Task: estimate the DFT-r2SCAN result for Mn₆Ni₁₆Si₇ [Fm3̄m].
Answer: real part of the relative permittivity at 633 nm -1.9 and imaginary permittivity ε″ at 633 nm 23